Computed values

- Sr2RuPdZn in Imm2: WC DOS within ~0.2 eV of EF 0.630 states/eV per atom
- monoclinic Ti5Mg2 in #12, under uniaxial strain of +0.75% in the [010] direction: WC DOS within ~0.2 eV of EF 1.347 states/eV per atom
- hexagonal BaGe5 in #191: mBEEF (remark: doubtful) DOS within ~0.2 eV of EF 0.307 states/eV per atom
- orthorhombic Sc2Ni2Zn in #71, at p = 4 GPa: r2SCAN DOS within ~0.2 eV of EF 0.581 states/eV per atom
- Ta3NbO5 in Cm: PBEsol DOS within ~0.2 eV of EF 0.284 states/eV per atom
- tetragonal CdCuO2 in #122: WC DOS within ~0.2 eV of EF 0.539 states/eV per atom, spin polarization near the Fermi level -44.33 %, maximum local spin moment 0.529 μ_B
- tetragonal SrNbPSe2 in #123: r2SCAN (remark: doubtful) DOS within ~0.2 eV of EF 0.364 states/eV per atom
- monoclinic RuPd5 in #12, under uniaxial strain of +1.6% in the [100] direction: PBEsol DOS within ~0.2 eV of EF 1.621 states/eV per atom, energy difference ΔE with respect to the unstrained lattice 2.559 meV/atom, uniaxial stress (tension positive) 3.541 GPa
- rhombohedral CuAgSn in #166: r2SCAN DOS within ~0.2 eV of EF 0.299 states/eV per atom
- orthorhombic Nb2WCo4Ag in #47, under uniaxial strain of -1.5% in the [100] direction: PBEsol DOS within ~0.2 eV of EF 0.922 states/eV per atom, energy difference ΔE with respect to the unstrained lattice 1.696 meV/atom, uniaxial stress (tension positive) -2.443 GPa
- γ-iron disilicide, strained +4.5% in shear between [110] and [001]: r2SCAN DOS within ~0.2 eV of EF 0.818 states/eV per atom, Fermi-surface average of vF 4.219 10⁵ m/s, energy difference ΔE with respect to the unstrained lattice 3.669 meV/atom, shear stress τ 2.025 GPa
- ScPtPdCu in Pmmm: WC DOS within ~0.2 eV of EF 0.193 states/eV per atom, Fermi-surface average of vF 4.262 10⁵ m/s